Simulation summary

Task: estimate the PBEsol result for the (100) surface of ZrTiO4 (Pmn21) (5.8 Å film).
Answer: ionisation energy 7.54 eV

Task: estimate the LDA result for a sheet of HfZrS3Te (remark: doubtful).
Answer: ionisation energy 5.32 eV